Calculated properties

r2SCAN meta-GGA gives substitutional P on the C site at the Si core of the basal 90° Shockley partial dislocation in SiC (silicon carbide) (P6₃mc, no. 186) (4H polytype, Burgers vector 1/3⟨1-100⟩, line along ⟨11-20⟩, glide plane (0001), core structure: glide set, with the double-period reconstruction, one defect per 12.3 Å of line) a nearest-neighbor distance of P at the dislocation core, charge state +1 of 2.18 Å, a q_Löwdin(P) at the dislocation core, defect charge q = +1 of -0.16 e, a lowest-energy site to core center distance (q = +1) of 3.1 Å and an excess Voronoi volume of its most stable site in the clean dislocation core, for charge state +1 of 13.0 %.

RPBE-D3//r2SCAN+rVV10 predicts that Ta(NMe2)5 adsorbed on bare monoclinic HfO2(001) (0.95 intact molecules per nm²) (remark: not checked against measurements; partly dissociated, with a bond stretched by over 18%; the clean slab may have lower forms; at best metastable, as a reacted form is lower in r2SCAN+rVV10) has an energy of adsorption, negative when adsorption is favorable of -2.03 eV.

ωB97M-V/SMD//B3LYP-D4 predicts that HF together with H₃O⁺ cleaving the Si–H bond of Si(SiH₃)(OH)₂–H in water, a silicon cluster model (extra explicit H2O: 3, etchant: 1 mol/L, preassociated, mechanism: associative) (remark: this method missed its lab check) has a G(reactant complex) − G(separated reactants) at 25 °C of 23.0 kJ mol⁻¹, a G_rel of the 1st TS (Si–F formation with 3-fold H transfer, 25 °C, separated reactants as reference) of 50.7 kJ mol⁻¹, a free energy ΔG of the reaction intermediate referenced to infinitely separated reactants (adduct, 25 °C) of 6.1 kJ mol⁻¹, a G_TS2 − ΣG(isolated reactants) at 25 °C (cleavage of the Si–H bond accompanied by 2 H transfers) of 67.5 kJ mol⁻¹ and a Gibbs energy ΔG of the post-reactive complex relative to the reactants at infinite separation (25 °C) of -89.5 kJ mol⁻¹.

LC-ωPBE-D3(BJ)/SMD//B3LYP-D4 gives Si-N bond breaking by HF(aq) in SiCN modeled as a Si(OH)₃-N(CH₃)SiH₃ cluster (3 additional explicit water molecules, 1 M etchant, associative mechanism) (remark: this method missed its lab check; the change with temperature is unreliable; ωB97M-V's Si-N barriers are far below those from measured etch rates) a log10 of the Eyring rate constant per bond (s⁻¹) at 80 °C and 1 M etchant of 5.3.

ωB97M-V with measured sublimation enthalpies predicts that the reaction Ir(CH2CHCHCH2)Cp(g) + CH3OH(g) → Ir(s) + 9/2 C2H2(g) + CO(g) + 3 H2(g) (remark: this method missed its lab check) has a change in enthalpy on reaction, ΔH, at 298 K of 9.28 eV.

r2SCAN meta-GGA gives an O atom (bonded to 4 In; 3.94 Å from the defect) at an O vacancy with one H 4.0 Å away (charge -1; as H on metal; the missing O was bonded to 4 In; the metals nearest to the vacant site are In at 1.7 Å, In at 1.9 Å, In at 2.0 Å, Zn at 3.7 Å and Ga at 3.8 Å) in In-Ga-Zn oxide (amorphous, 4:1:1 metal atomic ratio) (remark: not checked against measurements; a learned potential made the glass; metals trap two of the electrons, and in HSE06 such forms are almost never as stable as charge +1; without the cell's charged background, about 0.2 eV higher per unit of positive charge; with the core hole its sign may differ) an initial-state contribution to the O 1s binding energy shift from the average over O atoms in the defect-free film of -0.04 eV and a ΔEB(O 1s, initial state) with respect to the same site in the defect-free cell of 0.01 eV.

HSE06 hybrid DFT gives interstitial W in rutile GeO2 (P42/mnm) (in the lowest form on its migration path) (remark: a rival form or path lies close; the supercell may bias an open shell's anisotropy; not checked against measurements) a lowest principal elastic dipole moment at charge +3 and EF = Ev (positive sign: defect expands the lattice) of 40.5 eV, a P2 (principal elastic dipole components ordered P1 ≤ P2 ≤ P3, positive = expansive), q = +3, EF = E_VBM of 49.4 eV and a largest principal value of the elastic dipole tensor in charge state +3 with the Fermi level at the VBM (positive for lattice expansion) of 57.1 eV.

HISS predicts that interstitial H near the interface of Hf0.5Zr0.5O2/SiO2 on Si(001) (0.7 Å into the amorphous SiO2 from interface 2, the first interface of SiO2 with Hf0.5Zr0.5O2, bonded to 1 O at charge +1, bonded to 1 Hf + 1 Zr at charge -1) (remark: one site in one model; one charge is only metastable; the H stays a proton, with its electrons on the stack's own atoms; its depth differs with its charge; the same calculation in HSE06 missed its lab check) has a 0/-1 trap level above the silicon valence band edge of -0.44 eV.

r2SCAN+rVV10 on rescaled r2SCAN geometries predicts that Cl at an interstitial site (Clᵢ) in Hf (hafnium) (P6₃/mmc, no. 194) (1 bar Cl₂ atmosphere, in the absence of compound formation) (remark: not checked against measurements; beyond the dilute limit, so only a formal value) has a log₁₀ ceq (dissolved Cl atoms per host atom, T = 100 °C) of 7.5, a log₁₀ ceq (dissolved Cl atoms per host atom, T = 400 °C) of 2.0 and a log₁₀ ceq (dissolved Cl atoms per host atom, T = 800 °C) of -0.5.

r2SCAN meta-GGA predicts that vacancy-mediated migration of Ag in Mo₂C (dimolybdenum carbide) (Pbcn, no. 60) (Mo-site substitution plus Mo vacancy, a < c < b cell convention) has a Q_Bader(Ag), lowest-energy state of 0.15 e, a local magnetic moment on Ag in the most stable configuration of 0 μ_B, a ΔV_rel (ground state) of -2.5 Å³, a shortest Ag–C interatomic distance in the most stable configuration of 2.22 Å and a shortest Ag–Mo interatomic distance in the most stable configuration of 2.79 Å.

r2SCAN+rVV10 predicts that the band of the twist of CH2 bonded to C and Ru (mixed with the rock of CH2 bonded to C and Ru; 2 modes per cell) at the reacting site after the step Ru(dmbd)(CO)3 → Ru(dmbd)(CO)2* + CO* (dmbd = 2,3-dimethylbutadiene) on clean W(110) (cell area 1.1 nm²) (remark: such values missed their lab check in r2SCAN+rVV10; the product may have lower forms) has a position of the band's lowest-lying mode in the harmonic approximation of 758 1/cm and an upper end of the band's harmonic frequency range of 780 1/cm.

harmonic transition-state theory on rev-vdW-DF2 gives AlClF* → AlCl* + F* on the Al-terminated D0₂₃ ZrAl₃(110) surface (remark: this method missed its lab check on barriers) a log10 of the forward rate constant in s⁻¹ at 200 °C of 7.6, a log10 of the forward rate constant in s⁻¹ at 300 °C of 8.6, a log10 of the forward rate constant in s⁻¹ at 400 °C of 9.2 and a log10 of the reverse rate constant in s⁻¹ at 300 °C, per site at unit coverages of 10.7.

r2SCAN+rVV10 on r2SCAN geometries gives one impact of a neutral 25 eV Kr atom on a-SiO₂ (free OH areal density 1.4 nm⁻²) (incident along the normal, aimed at a point 0.1 Å from the highest Si atom, on a line that passes 1.28 Å from O at the top and 1.96 Å from H 0.1 Å above the top, slab at 0 K, at the moment of the greatest force on the projectile) (remark: not checked against measurements; one trajectory, not a mean; a learned potential made the glass) a potential energy relative to the slab at rest and the projectile at infinity of 10.63 eV.

r2SCAN with half a core hole gives an O atom (neighbours Ga at 1.91 Å (which has 4 O), Zn at 2.03 Å (4 O), In at 2.11 Å (4 O), In at 2.22 Å (5 O); 2.43 Å from the defect) at an O vacancy (charge +2; the missing O was bonded to 2 In, 1 Ga and 1 Zn; nearest metals In at 2.0 Å, Zn at 2.3 Å, Ga at 2.3 Å, In at 2.7 Å and In at 3.4 Å) in amorphous In-Ga-Zn oxide (In:Ga:Zn = 4:2:3) (remark: such values missed their lab check; a learned potential made the glass; the structure isn't a minimum in HSE06) a defect-induced shift of the same atom's O K-edge onset of 0.35 eV and an O K-edge absorption centroid shift relative to the same atom without the defect of 0.15 eV.

HSE06-D3(BJ)//r2SCAN+rVV10 gives the etch step (*Si)SiH3 + *Ge-H → *Si-*Ge + SiH4(g) (SiH4 leaving, with a neighbour's H; once the site has reacted with 2 H2) on H-terminated Si₀.₅Ge₀.₅(100)-(2×1) with one H per dimer atom (Si center with initial d(Si–H) = 1.48, 1.49, 1.49 Å and d(Si–Si) = 2.35 Å, breaking the 2.35 Å bond, cell area 1.22 nm²) (remark: its k-points omit Γ, so the gap may be too wide; may include the relief of strain in an etched pit; one random arrangement of the alloy) a calculated E_LUMO − E_HOMO of the reacted thin slab (surface states counted, any gas product removed) of 1.53 eV, a position of the slab's highest occupied electronic level after the step and loss of any gaseous product (vacuum level set to zero) of -5.24 eV and an E_LUMO of the reacted slab (E_vac = 0, any gas product removed) of -3.71 eV.

a mean-field microkinetic model on rev-vdW-DF2 (worse than guessing on published processes) gives thermal ALD of Co on Co(0001) from Co(tmeda)Cl2, then O2 (doses: 10 Pa for 2 s then 100 Pa for 10 s, with 5 s purges, tmeda: tetramethylethylenediamine) (remark: this model missed its lab check; may miss an oxide, with no Hubbard U; the model has no sink for the precursor's carbon, so any that stays limits growth; no growth of Co, with solid Co3O4 favoured; that may be false, as this functional puts deposition too far uphill) a net growth per cycle of cobalt at a deposition temperature of 300 °C of 0.00 atoms/nm² and a net growth per cycle of cobalt at a deposition temperature of 400 °C of 0.00 atoms/nm².

r2SCAN+rVV10 gives AlN (wurtzite), Mg content 8.33% and Hf content 8.33% of cation sites ((0001) layer, -1% biaxial strain, one quasi-random Al₄₀Mg₄Hf₄N₄₈ structure, lowest polarization-inversion path found with no constraint on the path, 48 formula units) (remark: not checked against measurements) an energy barrier for polarization reversal of 88.5 meV per formula unit.

HSE06 on r2SCAN geometries gives one additional Sn atom in an H-free amorphous SiOC network with 9% C (charge q = +1, EF − E_VBM = Eg/2, mean of the per-cell minimum-energy sites) (remark: not checked against measurements; the glass is a bond-switching model; the glass settled further in some cells) a solution energy relative to an isolated Sn atom of -0.91 eV.

RPBE predicts that diffusion of the pair of substitutional Sb and a vacancy on Si sites along the coincidence interface of C54 TiSi2(001) with Si-terminated 3C-SiC(111) (supercell of 3:7 surface unit cells, 10.7° in-plane rotation, 1.6% and 1% strain applied to SiC, indexed with a < b < c) (remark: the same calculation in r2SCAN missed its lab check; an idealized interface) has a ΔEm ([110]) of 1.78 eV, an in-plane diffusion barrier ⊥ [110] of 1.78 eV, a minimum migration barrier over directions, relative to the bulk value of 0.87 eV and a migration barrier in the easiest direction minus the bulk's, plus the segregation energy of -1.02 eV.

r2SCAN + a Boltzmann size-effect model gives alpha-WB (I41/amd) ((111) top surface, current along [1-10], single crystal with fully diffuse surfaces) (remark: not checked against measurements; its bulk resistivity comes from a calculation that missed its lab check) a resistivity of a 5 nm wide square wire at 295 K of 27.1 μΩ-cm, a resistivity of a 10 nm wide square wire at 295 K of 20.1 μΩ-cm and a resistivity of a 20 nm wide square wire at 295 K of 16.5 μΩ-cm.

r2SCAN-D4/SMD//B3LYP-D4 gives the aqueous reaction of H₂F₃⁻ with the borosilicate glass model cluster Si(OH)₃-OB(OH)₃⁻ to break the Si-O bond (3 additional explicit water molecules, 1 M etchant, associative mechanism) (remark: this method missed its lab check; continuum solvation is poor at so high a charge) a Gibbs energy ΔG of the post-reactive complex relative to the reactants at infinite separation (25 °C) of -28.3 kJ mol⁻¹.

HSE06 hybrid DFT predicts that monoclinic (P21/c) ZrO2 with V on 3.12% of the cation sites and N on 1.56% of the anion sites (stress-free, one quasi-random Zr31VO63N cell) (remark: not checked against measurements) has an average ion-clamped dielectric constant ε∞ of 4.58.

BEEF-vdW on rev-vdW-DF2 geometries predicts that an ordered monolayer of the phosphonic acid C12H11O3P (R-PO(OH)2 → RPO3H* + H*, R = biphenyl-4-yl, H* on a surface anion) on bare GaN(10-10) (remark: this kind of calculation missed its lab check; at one density or more, protons moved, so the layer isn't quite the equation's product) has an energetically most favorable coverage on a per-molecule basis (out of 2.43, 3.04 and 4.06) of 3.04 molecules/nm².

CCSD(T)//ωB97X-D3(BJ) gives the gas-phase dissociation CrCp(NH2) → Cr(NH2) + Cp (remark: not checked against measurements) a dissociation energy at 0 K of 3.82 eV.

LAK on r2SCAN geometries predicts that SiC (polytype 4H, P63mc) with 7.6×10²⁰ cm⁻³ of Cd impurities at 1.56% occupancy of the C sublattice (neutral dopants periodically arranged on hexagonal sites (4 Si neighbors, symmetry 3m), undoped lattice constants from r2SCAN, SOC omitted) (remark: not checked against measurements; other states lie between the host-like edges) has a calculated doped-minus-undoped band gap difference using the host-like band edges of 0.134 eV.

r2SCAN-D4/SMD//B3LYP-D4 predicts that Hf–O bond cleavage in Hf(OH)F₂-OHf(OH)₃ (a cluster model of HfO₂) by F⁻ in aqueous solution (3 additional explicit H₂O, etchant at 1 mol L⁻¹, path starting with binding of the new group at the metal center) (remark: this method missed its lab check; includes the metal's uptake of water; the metal may hold too few waters; forms with a further bridge, which can be much lower, were left out) has a G(reactant complex) − G(separated reactants) at 25 °C of -83.9 kJ mol⁻¹, a relative Gibbs energy of TS1 (Hf-F formation, 25 °C, separated reactants taken as zero) of -71.6 kJ mol⁻¹, a ΔG of the intermediate vs. separated reactants (bond intact, new ligand other than H2O on the metal, 25 °C) of -154.3 kJ mol⁻¹, a relative free energy of TS2 at 25 °C (Hf-O cleavage, separated reactants taken as zero) of -86.2 kJ mol⁻¹ and a Gibbs energy ΔG of the post-reactive complex relative to the reactants at infinite separation (25 °C) of -108.9 kJ mol⁻¹.

HSE06-D3(BJ)//r2SCAN+rVV10 gives the reaction Ni* + TMEDA(g) → Ni(TMEDA)* (TMEDA = tetramethylethylenediamine) at a top Ni atom (originally bonded to 5 F) on NiF₂ surface with (110) orientation (1.20 nm² surface cell) (remark: not checked against measurements) a ligand uptake energy (negative = exothermic) of -2.68 eV.

r2SCAN+rVV10 predicts that a 3-atom Sn cluster on Ru(0001), with a full layer of H in fcc hollows (lowest flat-lying form) has a shortest intracluster Sn–Sn distance of 3.16 Å, a shortest adsorbate–Ru(surface) distance of 2.70 Å, a Bader net charge on the supported cluster (positive = electron-deficient) of 1.18 e, a ms of the cluster (Hirshfeld, net) of 0.0 μ_B and an adhesion energy of the cluster to the support, without cluster relaxation energy (positive = attractive) of 5.85 eV.

DD-PBE0 on HSE06 geometries gives a defect pair of B incorporated on the Ga sublattice and a Ga vacancy (B(Ga)–V(Ga)) in ZB gallium arsenide (charge -2, spin 1/2, about Cs symmetry, nucleus: As with 1 B at 2.16 Å and 3 Ga at 2.49 Å, 3.48 Å from the atom with the most spin) a ⁷⁵As nuclear quadrupole coupling constant of 30.7 MHz and a net unpaired spin inside the atomic Voronoi polyhedron of 0.035 electrons.

r2SCAN meta-GGA gives N substituting for the Si of a Si dangling bond with three C back-bonds near the interface of SiO₂ on 4H-SiC(112̄0) (interface 2, 0.8 Å inside the 4H-SiC) (remark: one site in one model; the same calculation in HSE06 missed its lab check) a +1/0 trap level above the valence band edge of 4H-SiC of 0.67 eV.

DD-r2SCAN predicts that a defect pair of Y incorporated on the Al sublattice and Y incorporated on the Al sublattice (Y(Al)–Y(Al)) in sapphire (aluminum oxide) (ground-state configuration in each charge state) (remark: the supercell may bias an open shell's anisotropy; not checked against measurements) has a strain derivative of the defect formation energy, dE_f/dε, for biaxial tension in the (001) plane, q = -1, EF at the VBM of -1026 meV/%, a strain derivative of the defect formation energy for uniaxial stress along [100] (tensile strain positive), charge state -1, EF at the VBM, minimum over defect orientations of -424 meV/% and a max. dE_f/dε over orientations (uniaxial stress ∥ [100], tensile ε > 0, q = -1, EF = E_VBM) of -299 meV/%.

r2SCAN+rVV10//rev-vdW-DF2 gives an adlayer of HfCp on Si-terminated HfSi(210) (axes b < c < a) (surface cell area 2.14 nm²) (remark: not checked against measurements) an average formation energy per adsorbed species at 0.5 per square nanometre, referred to solid hafnium and the gases CH₄ and H₂ of 5.00 eV, an average formation energy per adsorbed species at 3.3 per square nanometre, referred to solid hafnium and the gases CH₄ and H₂ of 4.83 eV, an average formation energy per adsorbed species at 3.7 per square nanometre, referred to solid hafnium and the gases CH₄ and H₂ of 4.82 eV, an average formation energy per adsorbed species at 4.2 per square nanometre, referred to solid hafnium and the gases CH₄ and H₂ of 5.03 eV and an average formation energy per adsorbed species at 4.7 per square nanometre, referred to solid hafnium and the gases CH₄ and H₂ of 5.22 eV.